DFT results

| Formula | Symmetry | System | Method | Remark | Result |
|---|---|---|---|---|---|
| (101)-oriented α-cristobalite SiO2 with 4.9 single surface silanol groups per square nanometer | - | etch step (*NH)SiF3 + H2O(g) → *NH2 + SiF3(OH)(g) (H2O breaking the last Si-N back bond), 1.63 nm² cell | transition-state theory on HSE06-D3(BJ)//r2SCAN+rVV10 with a ωB97M-V cluster correction | r2SCAN+rVV10 missed its lab check on barriers; the reference surface relaxed to a lower form | log10 of the rate of crossing the barrier in s⁻¹ (from the gas at 1 Torr, per free site, 25 °C) -11.8; log10 of the rate of crossing the barrier in s⁻¹ (from the gas at 1 Torr, per free site, 250 °C) -6.1; log10 of the rate of crossing the barrier in s⁻¹ (from the gas at 1 Torr, per free site, 600 °C) -2.9 |
| clean TiN(100) slab | - | C atom (bonded to 2 H and 2 F) of intact adsorbed CH2F2, coverage 0.86 per nm² | r2SCAN ΔSCF on r2SCAN+rVV10 geometries | not checked against measurements | initial-state part of the C 1s shift (relative to C bonded to 2 H and 2 F in gaseous CH2F2, after adding the adsorbate-free surface's work function) 0.76 eV |
| rock salt MgO | - | substitutional Pb impurity at the Mg site, charge +2, no free-carrier scattering, 1e20 defects/cm³, 300 K, relaxation-time approximation | r2SCAN + T-matrix and Boltzmann transport | this method missed its lab check on dopants that give free carriers; the defect's scattering is probably a little low | phonon frequency (below which 50% of the heat is carried) 6.9 THz; phonon mean free path (below which 50% of the heat is carried) 19 nm |
| ZnInGaO4 | R3m | Mn on In's site, ordered model, charge +1, 3 unpaired electrons | HSE06 | its small supercell probably lowers the symmetry | distance from Mn to O (the 4 nearest O) 1.96 Å; stretching force constant between Mn and O (the 4 nearest O) 3.4 eV/Å²; distance from Mn to O (the 5th nearest O) 1.96 Å; stretching force constant between Mn and O (the 5th nearest O) 3.2 eV/Å²; distance from Mn to O (the 6th nearest O) 1.98 Å; stretching force constant between Mn and O (the 6th nearest O) 2.7 eV/Å² |